Q: What does DFT (r2SCAN) give for an O atom (bonded to 1 In, 1 Ga and 2 Zn; 3.08 Å from the defect) at an O vacancy holding one H (charge +1; as H on metal; the missing O was bonded to 2 In, 1 Ga and 1 Zn; nearest metals Ga at 1.7 Å, Zn at 2.0 Å, In at 2.6 Å, In at 2.9 Å and Ga at 3.2 Å) in amorphous InGaZnO4 of low density (5.53 g/cm³) (remark: not checked against measurements; a learned potential made the glass; without the cell's charged background, about 0.2 eV higher per unit of positive charge; with the core hole its sign may differ)?
A: The initial-state oxygen 1s core-electron binding energy minus its mean value in the film without defects is 0.65 eV and the O 1s binding energy shift in the initial-state approximation, relative to the same atom without the defect is 0.11 eV.